Relaxed structures from a DFT study of Rh(C2H4)2(acac) adsorbed on Rh(111) precovered with 10.2 Si per nm²

They can include metastable forms and reference structures, such as a clean host or a free molecule. Learned potentials proposed many of the starting structures, and made any amorphous part.

A slab (C9H15O2Rh101Si16), relaxed in rev-vdW-DF2 with the first 50 atoms held:
143
Lattice="13.4753 0 0 -6.7377 11.67 0 0 0 27.5" pbc="T T F"
Rh 0 1.556 6
Rh 2.695 1.556 6
Rh 5.39 1.556 6
Rh 8.085 1.556 6
Rh 10.78 1.556 6
Rh -1.347 3.89 6
Rh 1.348 3.89 6
Rh 4.043 3.89 6
Rh 6.738 3.89 6
Rh 9.433 3.89 6
Rh -2.695 6.224 6
Rh 0 6.224 6
Rh 2.695 6.224 6
Rh 5.39 6.224 6
Rh 8.085 6.224 6
Rh -4.043 8.558 6
Rh -1.347 8.558 6
Rh 1.348 8.558 6
Rh 4.043 8.558 6
Rh 6.738 8.558 6
Rh -5.39 10.892 6
Rh -2.695 10.892 6
Rh 0 10.892 6
Rh 2.695 10.892 6
Rh 5.39 10.892 6
Rh 1.348 0.778 8.2
Rh 4.043 0.778 8.2
Rh 6.738 0.778 8.2
Rh 9.433 0.778 8.2
Rh 12.128 0.778 8.2
Rh 0 3.112 8.2
Rh 2.695 3.112 8.2
Rh 5.39 3.112 8.2
Rh 8.085 3.112 8.2
Rh 10.78 3.112 8.2
Rh -1.347 5.446 8.2
Rh 1.348 5.446 8.2
Rh 4.043 5.446 8.2
Rh 6.738 5.446 8.2
Rh 9.433 5.446 8.2
Rh -2.695 7.78 8.2
Rh 0 7.78 8.2
Rh 2.695 7.78 8.2
Rh 5.39 7.78 8.2
Rh 8.085 7.78 8.2
Rh -4.043 10.114 8.2
Rh -1.347 10.114 8.2
Rh 1.348 10.114 8.2
Rh 4.043 10.114 8.2
Rh 6.738 10.114 8.2
Rh 4.046 2.328 10.35
Rh 5.381 4.663 10.345
Rh 1.351 7.02 10.339
Rh 0.005 9.347 10.349
Rh 2.688 9.348 10.347
Rh 2.69 0.003 10.358
Rh 5.384 0.004 10.364
Rh 8.083 0.002 10.359
Rh 10.785 0.002 10.376
Rh 13.472 0.004 10.382
Rh 1.342 2.322 10.354
Rh 6.753 2.328 10.367
Rh 9.432 2.335 10.393
Rh 12.123 2.331 10.375
Rh -0.01 4.664 10.371
Rh 2.7 4.67 10.38
Rh 8.088 4.654 10.371
Rh 10.779 4.658 10.375
Rh -1.361 7.007 10.354
Rh 4.048 7.003 10.354
Rh 6.749 7.011 10.38
Rh 9.421 7.009 10.377
Rh -5.394 9.343 10.363
Rh -2.698 9.341 10.355
Rh 5.387 9.355 10.373
Rh 8.077 1.539 12.608
Rh -0.015 1.585 12.633
Rh 2.712 1.589 12.599
Rh 5.352 1.582 12.641
Rh 1.337 3.909 12.644
Rh 4.051 3.893 12.613
Rh 6.708 3.912 12.591
Rh -2.683 6.242 12.614
Rh 0.022 6.237 12.564
Rh 2.68 6.231 12.636
Rh 5.366 6.223 12.608
Rh 1.336 8.549 12.64
Rh 4.059 8.546 12.569
Rh -1.367 8.565 12.6
Rh -5.388 10.862 12.637
Rh -2.708 10.881 12.622
Rh 0.007 10.909 12.609
Rh 2.65 10.894 12.613
Rh 10.796 1.573 12.68
Rh -1.371 3.922 12.655
Rh 9.44 3.912 12.732
Rh 8.078 6.225 12.686
Rh 6.734 8.548 12.671
Rh -4.053 8.552 12.664
Rh 5.393 10.878 12.73
Si 2.735 0.034 14.439
Si 6.733 2.312 14.389
Si 1.386 2.383 14.431
Si 7.984 4.678 14.447
Si 4.065 5.373 14.428
Si -1.275 5.546 14.42
Si -0.07 9.335 14.444
Si 2.761 9.25 14.415
Si 3.899 11.648 14.411
Si 0.049 0.009 14.466
Si 1.335 5.466 14.465
Si -2.613 7.816 14.479
Si 5.274 7.788 14.468
Si 8.075 7.758 14.502
Si -1.347 11.662 14.467
Si 10.31 2.828 14.556
O 9.363 1.905 15.651
O 11.439 3.322 15.749
C 10.121 0.779 16.18
Rh 7.568 3.353 16.31
H 1.578 11.265 16.391
H 4.941 4.018 16.609
C 11.828 2.5 16.781
H 9.783 5.096 16.812
C 11.29 1.273 16.96
H 0.289 3.375 17.03
C 2.439 11.588 16.995
H 5.486 1.619 17.08
C 5.735 3.769 17.32
C 8.836 4.959 17.338
H 8.219 5.854 17.436
H 2.956 10.695 17.373
C 6.027 2.415 17.596
C -0.595 3.116 17.637
H 11.683 0.636 17.754
H 8.801 0.505 17.851
H -0.969 4.053 18.08
H 5.91 4.542 18.075
C 8.647 3.865 18.178
H 9.431 3.11 18.284
H -0.291 2.433 18.439
H 6.474 2.124 18.55
H 7.907 3.904 18.979

A slab (C9H15O2Rh101Si16), relaxed in rev-vdW-DF2 with the first 50 atoms held:
143
Lattice="13.4753 0 0 -6.7377 11.67 0 0 0 27.5" pbc="T T F"
Rh 0 1.556 6
Rh 2.695 1.556 6
Rh 5.39 1.556 6
Rh 8.085 1.556 6
Rh 10.78 1.556 6
Rh -1.347 3.89 6
Rh 1.348 3.89 6
Rh 4.043 3.89 6
Rh 6.738 3.89 6
Rh 9.433 3.89 6
Rh -2.695 6.224 6
Rh 0 6.224 6
Rh 2.695 6.224 6
Rh 5.39 6.224 6
Rh 8.085 6.224 6
Rh -4.043 8.558 6
Rh -1.347 8.558 6
Rh 1.348 8.558 6
Rh 4.043 8.558 6
Rh 6.738 8.558 6
Rh -5.39 10.892 6
Rh -2.695 10.892 6
Rh 0 10.892 6
Rh 2.695 10.892 6
Rh 5.39 10.892 6
Rh 1.348 0.778 8.2
Rh 4.043 0.778 8.2
Rh 6.738 0.778 8.2
Rh 9.433 0.778 8.2
Rh 12.128 0.778 8.2
Rh 0 3.112 8.2
Rh 2.695 3.112 8.2
Rh 5.39 3.112 8.2
Rh 8.085 3.112 8.2
Rh 10.78 3.112 8.2
Rh -1.347 5.446 8.2
Rh 1.348 5.446 8.2
Rh 4.043 5.446 8.2
Rh 6.738 5.446 8.2
Rh 9.433 5.446 8.2
Rh -2.695 7.78 8.2
Rh 0 7.78 8.2
Rh 2.695 7.78 8.2
Rh 5.39 7.78 8.2
Rh 8.085 7.78 8.2
Rh -4.043 10.114 8.2
Rh -1.347 10.114 8.2
Rh 1.348 10.114 8.2
Rh 4.043 10.114 8.2
Rh 6.738 10.114 8.2
Rh 4.038 2.328 10.348
Rh 5.387 9.337 10.344
Rh 0.004 0.002 10.365
Rh 2.689 0.009 10.382
Rh 5.387 0.001 10.367
Rh 10.774 0.001 10.367
Rh 1.347 2.323 10.352
Rh 6.741 2.333 10.363
Rh 9.424 2.334 10.362
Rh 12.128 2.316 10.367
Rh -2.69 4.662 10.364
Rh -0.006 4.67 10.372
Rh 2.705 4.671 10.368
Rh 5.387 4.659 10.364
Rh 8.086 4.651 10.355
Rh -4.031 7.003 10.387
Rh -1.346 7.005 10.392
Rh 1.338 7.007 10.371
Rh 4.045 7.003 10.368
Rh 6.745 7.012 10.359
Rh -5.393 9.343 10.36
Rh -2.696 9.347 10.363
Rh 0.005 9.348 10.353
Rh 2.679 9.348 10.364
Rh 1.352 11.666 10.374
Rh 8.064 1.535 12.607
Rh -0.046 1.569 12.644
Rh 5.358 1.584 12.615
Rh 10.774 1.583 12.649
Rh -1.377 3.861 12.551
Rh 1.347 3.921 12.584
Rh 4.062 3.896 12.603
Rh 9.433 3.926 12.649
Rh 5.379 6.246 12.612
Rh 8.07 6.24 12.589
Rh 2.715 6.258 12.641
Rh -1.377 8.573 12.599
Rh 1.334 8.562 12.647
Rh 4.054 8.571 12.587
Rh -0.007 10.905 12.63
Rh 5.389 10.878 12.581
Rh 2.711 1.609 12.658
Rh 6.71 3.921 12.668
Rh -2.706 6.24 12.731
Rh 0.006 6.249 12.741
Rh -4.059 8.561 12.657
Rh 6.732 8.561 12.674
Rh -5.397 10.866 12.654
Rh -2.722 10.894 12.655
Rh 2.675 10.903 12.703
Si 1.24 2.471 14.344
Si -1.365 5.245 14.343
Si 10.819 0.002 14.444
Si 9.397 2.361 14.435
Si 1.45 5.403 14.371
Si 4.154 5.36 14.433
Si 6.7 11.626 14.43
Si 5.401 0.023 14.482
Si 2.689 0.06 14.458
Si 6.713 2.306 14.451
Si 8.065 4.789 14.453
Si 8.076 7.697 14.475
Si 5.275 7.838 14.484
Si -2.642 7.888 14.492
Si -0.071 9.317 14.462
Si 2.737 9.254 14.461
O 1.02 3.127 15.857
C 0.824 4.548 16.058
C -0.678 4.952 16.149
Rh 5.42 11.486 16.343
H -0.706 5.988 16.543
H 7.535 9.686 16.496
H 10.235 5.562 16.792
C -1.619 4.113 16.995
H 9.692 0.985 17.051
H 2.78 10.81 17.095
H 1.296 0.376 17.163
O -1.44 2.93 17.237
H 2.64 4.668 17.226
C 10.112 0.021 17.347
C 1.578 4.937 17.321
C 6.952 10.179 17.279
C 10.652 4.86 17.531
H 1.51 6.02 17.5
C -6.226 11.479 17.669
H 9.882 4.147 17.849
H 6.404 9.5 17.936
H 1.155 4.401 18.186
C 4.366 11.637 18.311
H -2.508 5.463 18.4
H 0.208 0.193 18.643
H 11.479 0.891 18.754
H 4.574 10.707 18.845

A slab (C9H15O2Rh101Si16), relaxed in rev-vdW-DF2 with the first 50 atoms held:
143
Lattice="13.4753 0 0 -6.7377 11.67 0 0 0 27.5" pbc="T T F"
Rh 0 1.556 6
Rh 2.695 1.556 6
Rh 5.39 1.556 6
Rh 8.085 1.556 6
Rh 10.78 1.556 6
Rh -1.347 3.89 6
Rh 1.348 3.89 6
Rh 4.043 3.89 6
Rh 6.738 3.89 6
Rh 9.433 3.89 6
Rh -2.695 6.224 6
Rh 0 6.224 6
Rh 2.695 6.224 6
Rh 5.39 6.224 6
Rh 8.085 6.224 6
Rh -4.043 8.558 6
Rh -1.347 8.558 6
Rh 1.348 8.558 6
Rh 4.043 8.558 6
Rh 6.738 8.558 6
Rh -5.39 10.892 6
Rh -2.695 10.892 6
Rh 0 10.892 6
Rh 2.695 10.892 6
Rh 5.39 10.892 6
Rh 1.348 0.778 8.2
Rh 4.043 0.778 8.2
Rh 6.738 0.778 8.2
Rh 9.433 0.778 8.2
Rh 12.128 0.778 8.2
Rh 0 3.112 8.2
Rh 2.695 3.112 8.2
Rh 5.39 3.112 8.2
Rh 8.085 3.112 8.2
Rh 10.78 3.112 8.2
Rh -1.347 5.446 8.2
Rh 1.348 5.446 8.2
Rh 4.043 5.446 8.2
Rh 6.738 5.446 8.2
Rh 9.433 5.446 8.2
Rh -2.695 7.78 8.2
Rh 0 7.78 8.2
Rh 2.695 7.78 8.2
Rh 5.39 7.78 8.2
Rh 8.085 7.78 8.2
Rh -4.043 10.114 8.2
Rh -1.347 10.114 8.2
Rh 1.348 10.114 8.2
Rh 4.043 10.114 8.2
Rh 6.738 10.114 8.2
Rh 4.037 2.332 10.342
Rh 8.094 4.645 10.35
Rh 5.374 4.657 10.343
Rh 1.346 7.018 10.349
Rh 4.048 7.012 10.348
Rh -2.696 9.342 10.35
Rh 0.002 0.003 10.377
Rh 2.689 0.01 10.363
Rh 5.396 0.001 10.353
Rh 8.101 0.005 10.397
Rh 10.783 0.004 10.391
Rh 1.341 2.325 10.369
Rh 6.748 2.331 10.36
Rh 9.431 2.328 10.381
Rh 12.128 2.314 10.386
Rh 10.783 4.646 10.378
Rh -0.005 4.665 10.388
Rh 2.693 4.673 10.385
Rh -4.043 7.008 10.35
Rh -1.359 7.007 10.351
Rh 6.737 7.015 10.362
Rh 0.007 9.349 10.351
Rh 8.076 9.331 10.36
Rh 2.682 9.355 10.361
Rh 5.388 9.356 10.379
Rh 2.731 1.584 12.636
Rh 5.359 1.575 12.594
Rh -1.377 3.901 12.62
Rh 4.057 3.891 12.608
Rh 6.701 3.929 12.59
Rh -2.682 6.233 12.606
Rh -0.002 6.242 12.602
Rh 2.686 6.24 12.622
Rh 5.358 6.222 12.594
Rh 8.077 6.24 12.552
Rh -1.367 8.562 12.597
Rh 4.051 8.559 12.561
Rh -5.346 10.829 12.59
Rh -2.689 10.873 12.594
Rh 0.005 10.9 12.63
Rh 8.062 1.544 12.667
Rh -0.035 1.579 12.68
Rh 10.785 1.597 12.698
Rh 1.344 3.947 12.687
Rh 9.43 3.94 12.705
Rh -4.04 8.535 12.658
Rh 1.337 8.55 12.651
Rh 2.673 10.895 12.737
Rh 5.399 10.877 12.698
Rh 6.733 8.54 12.756
Si 1.344 2.388 14.331
Si -6.603 11.586 14.348
Si 6.616 2.394 14.409
Si 7.968 4.82 14.418
Si 4.053 5.341 14.443
Si -1.371 5.4 14.421
Si -3.96 11.649 14.417
Si 5.392 0.015 14.463
Si 10.804 0.029 14.453
Si 9.409 2.379 14.453
Si 1.33 5.556 14.465
Si 8.129 7.631 14.484
Si 5.194 7.721 14.452
Si -2.601 7.78 14.476
Si 2.752 9.194 14.46
Si -0.083 9.308 14.456
H 1.237 11.646 15.816
O 11.518 0.067 16.001
O 1.287 2.585 15.97
H 5.964 9.387 16.173
C 6.276 11.553 16.187
Rh 10.018 1.802 16.509
H -1.41 3.689 16.513
H 9.713 4.57 16.534
C 8.511 0.252 16.726
C 6.443 10.161 16.791
H 7.511 9.914 16.896
C 0.803 1.991 17.094
H 7.331 2.058 17.054
C 0.039 0.881 17.173
C 11.349 3.353 17.269
C 10.039 3.841 17.281
H 2.239 11.084 17.254
C 8.144 1.425 17.421
H 5.975 10.136 17.789
H -0.238 0.623 18.202
H -1.687 2.939 18.181
H 0.869 3.811 18.212
H 9.45 3.849 18.201
C 1.223 2.771 18.3
H 2.322 2.809 18.352
H 8.335 1.508 18.498
H 0.834 2.33 19.225

A slab (C9H15O2Rh101Si16), relaxed in rev-vdW-DF2 with the first 50 atoms held:
143
Lattice="13.4753 0 0 -6.7377 11.67 0 0 0 27.5" pbc="T T F"
Rh 0 1.556 6
Rh 2.695 1.556 6
Rh 5.39 1.556 6
Rh 8.085 1.556 6
Rh 10.78 1.556 6
Rh -1.347 3.89 6
Rh 1.348 3.89 6
Rh 4.043 3.89 6
Rh 6.738 3.89 6
Rh 9.433 3.89 6
Rh -2.695 6.224 6
Rh 0 6.224 6
Rh 2.695 6.224 6
Rh 5.39 6.224 6
Rh 8.085 6.224 6
Rh -4.043 8.558 6
Rh -1.347 8.558 6
Rh 1.348 8.558 6
Rh 4.043 8.558 6
Rh 6.738 8.558 6
Rh -5.39 10.892 6
Rh -2.695 10.892 6
Rh 0 10.892 6
Rh 2.695 10.892 6
Rh 5.39 10.892 6
Rh 1.348 0.778 8.2
Rh 4.043 0.778 8.2
Rh 6.738 0.778 8.2
Rh 9.433 0.778 8.2
Rh 12.128 0.778 8.2
Rh 0 3.112 8.2
Rh 2.695 3.112 8.2
Rh 5.39 3.112 8.2
Rh 8.085 3.112 8.2
Rh 10.78 3.112 8.2
Rh -1.347 5.446 8.2
Rh 1.348 5.446 8.2
Rh 4.043 5.446 8.2
Rh 6.738 5.446 8.2
Rh 9.433 5.446 8.2
Rh -2.695 7.78 8.2
Rh 0 7.78 8.2
Rh 2.695 7.78 8.2
Rh 5.39 7.78 8.2
Rh 8.085 7.78 8.2
Rh -4.043 10.114 8.2
Rh -1.347 10.114 8.2
Rh 1.348 10.114 8.2
Rh 4.043 10.114 8.2
Rh 6.738 10.114 8.2
Rh 4.037 2.332 10.319
Rh 0.005 0.008 10.369
Rh 2.691 0.003 10.361
Rh 10.779 0.003 10.365
Rh -1.351 2.34 10.358
Rh 1.34 2.334 10.355
Rh 6.748 2.333 10.353
Rh 9.431 2.332 10.366
Rh -0.004 4.67 10.386
Rh 2.695 4.676 10.387
Rh 5.391 4.657 10.358
Rh 8.083 4.653 10.369
Rh 10.78 4.658 10.371
Rh -1.36 7.008 10.377
Rh 1.353 7.025 10.368
Rh 4.043 7.011 10.397
Rh 6.743 7.012 10.358
Rh 9.427 7.008 10.365
Rh -2.692 9.34 10.358
Rh 0.004 9.345 10.365
Rh 2.693 9.343 10.354
Rh 5.381 9.343 10.374
Rh -5.397 9.353 10.355
Rh -1.341 11.664 10.357
Rh 1.344 11.663 10.37
Rh 5.36 1.598 12.545
Rh 8.073 1.528 12.601
Rh -0.029 1.583 12.61
Rh 2.722 1.582 12.562
Rh 10.8 1.573 12.642
Rh -1.377 3.892 12.643
Rh 4.053 3.882 12.582
Rh -0.009 6.228 12.604
Rh 5.376 6.222 12.598
Rh 8.074 6.232 12.618
Rh -4.067 8.559 12.605
Rh 1.331 8.566 12.638
Rh 6.735 8.558 12.635
Rh -2.71 10.88 12.604
Rh 2.67 10.919 12.619
Rh 5.396 10.888 12.609
Rh 1.344 3.89 12.692
Rh 6.71 3.906 12.701
Rh 9.437 3.904 12.663
Rh -2.7 6.211 12.651
Rh 2.694 6.229 12.7
Rh -1.4 8.554 12.661
Rh 4.063 8.561 12.706
Rh -5.385 10.871 12.717
Rh -0.004 10.894 12.69
Si 5.351 0.077 14.394
Si 6.713 2.243 14.442
Si 1.391 2.297 14.411
Si 4.154 5.303 14.43
Si -1.36 5.392 14.447
Si 1.329 5.477 14.425
Si 2.691 9.381 14.394
Si 13.406 0.031 14.46
Si 2.803 0.092 14.461
Si 9.419 2.295 14.452
Si 8.101 4.765 14.47
Si 5.389 7.731 14.483
Si -2.743 7.78 14.457
Si 8.08 7.751 14.469
Si -0.109 9.064 14.458
Si 4.034 11.654 14.479
O -0.67 10.356 15.67
O 0.631 8.191 15.752
C 1.831 8.958 16.164
Rh 0.058 5.936 16.29
H -0.132 3.209 16.449
H 3.025 7.167 16.479
C 0.15 10.731 16.746
H 2.168 4.111 16.793
C 1.355 10.157 16.917
C 2.734 8.082 17.014
H 6.028 1.003 17.088
H -2.126 7.545 17.089
C 0.027 4.014 17.174
H 3.649 8.637 17.271
C 1.334 4.519 17.372
C 6.268 0.079 17.639
C -1.713 6.665 17.585
H -2.397 5.821 17.694
H 1.978 10.518 17.737
H 2.221 7.796 17.947
H -0.697 4.015 17.995
H -1.413 11.36 18.055
H 1.623 4.976 18.321
C -0.541 6.749 18.312
H -0.017 7.704 18.389
H 6.949 0.326 18.462
H -0.279 5.994 19.056

A slab (Rh100Si16), relaxed in rev-vdW-DF2 with the first 50 atoms held:
116
Lattice="13.4753 0 0 -6.7377 11.67 0 0 0 27.5" pbc="T T F"
Rh 0 1.556 6
Rh 2.695 1.556 6
Rh 5.39 1.556 6
Rh 8.085 1.556 6
Rh 10.78 1.556 6
Rh -1.347 3.89 6
Rh 1.348 3.89 6
Rh 4.043 3.89 6
Rh 6.738 3.89 6
Rh 9.433 3.89 6
Rh -2.695 6.224 6
Rh 0 6.224 6
Rh 2.695 6.224 6
Rh 5.39 6.224 6
Rh 8.085 6.224 6
Rh -4.043 8.558 6
Rh -1.347 8.558 6
Rh 1.348 8.558 6
Rh 4.043 8.558 6
Rh 6.738 8.558 6
Rh -5.39 10.892 6
Rh -2.695 10.892 6
Rh 0 10.892 6
Rh 2.695 10.892 6
Rh 5.39 10.892 6
Rh 1.348 0.778 8.2
Rh 4.043 0.778 8.2
Rh 6.738 0.778 8.2
Rh 9.433 0.778 8.2
Rh 12.128 0.778 8.2
Rh 0 3.112 8.2
Rh 2.695 3.112 8.2
Rh 5.39 3.112 8.2
Rh 8.085 3.112 8.2
Rh 10.78 3.112 8.2
Rh -1.347 5.446 8.2
Rh 1.348 5.446 8.2
Rh 4.043 5.446 8.2
Rh 6.738 5.446 8.2
Rh 9.433 5.446 8.2
Rh -2.695 7.78 8.2
Rh 0 7.78 8.2
Rh 2.695 7.78 8.2
Rh 5.39 7.78 8.2
Rh 8.085 7.78 8.2
Rh -4.043 10.114 8.2
Rh -1.347 10.114 8.2
Rh 1.348 10.114 8.2
Rh 4.043 10.114 8.2
Rh 6.738 10.114 8.2
Rh 4.043 2.33 10.341
Rh 8.07 4.662 10.346
Rh 0.003 0.004 10.366
Rh 2.691 0.002 10.364
Rh 5.385 0.001 10.366
Rh 8.085 0 10.353
Rh 1.346 2.322 10.353
Rh 6.748 2.325 10.37
Rh 9.435 2.332 10.363
Rh 12.125 2.331 10.367
Rh -2.692 4.662 10.36
Rh 0.009 4.676 10.368
Rh 2.701 4.672 10.386
Rh 5.388 4.654 10.357
Rh -1.356 7.008 10.364
Rh 1.347 7.013 10.363
Rh 4.047 7.009 10.368
Rh 6.741 7.01 10.368
Rh 9.425 7.009 10.374
Rh -5.395 9.345 10.363
Rh -2.695 9.341 10.36
Rh 0.007 9.345 10.355
Rh 2.688 9.345 10.354
Rh 5.387 9.341 10.358
Rh 4.05 11.668 10.361
Rh 8.097 1.533 12.587
Rh -0.02 1.578 12.617
Rh 2.713 1.589 12.604
Rh 5.363 1.584 12.628
Rh -1.375 3.896 12.634
Rh 1.334 3.902 12.645
Rh 4.055 3.887 12.605
Rh 9.423 3.896 12.585
Rh -2.688 6.237 12.626
Rh 0.004 6.219 12.633
Rh 5.363 6.22 12.603
Rh 8.073 6.219 12.635
Rh -1.365 8.561 12.622
Rh 4.046 8.556 12.618
Rh -2.707 10.883 12.624
Rh 0.009 10.915 12.614
Rh 2.677 10.912 12.62
Rh 5.385 10.882 12.615
Rh 10.763 1.581 12.696
Rh 6.717 3.906 12.671
Rh 2.679 6.225 12.661
Rh -4.056 8.55 12.658
Rh 6.728 8.547 12.672
Rh 1.341 8.554 12.657
Rh -5.398 10.859 12.667
Si 2.736 0.038 14.443
Si 13.42 0.008 14.444
Si 6.831 2.24 14.406
Si 1.354 2.361 14.433
Si 8.145 4.671 14.448
Si 4.108 5.337 14.442
Si 5.394 0.02 14.476
Si 10.678 3.187 14.473
Si 1.342 5.438 14.482
Si -1.367 5.46 14.489
Si 8.077 7.718 14.482
Si -2.636 7.807 14.482
Si 5.287 7.758 14.472
Si 2.743 9.335 14.458
Si -0.057 9.365 14.454
Si 4.013 11.66 14.469
